Computed values

According to HSE06 hybrid DFT, a Ga–Mg defect pair (Ga_Si–Mg_Si) in 4H-SiC (4H polytype, charge 0, spin 3/2, on the hexagonal site of Si and the quasi-cubic site of Si, about Cs symmetry) has a total spin population on the C atoms of 2.76 electrons, a total spin population on the Ga atoms of 0.01 electrons, a total spin population on the Mg atoms of 0.15 electrons and a total spin population on the Si atoms of 0.08 electrons.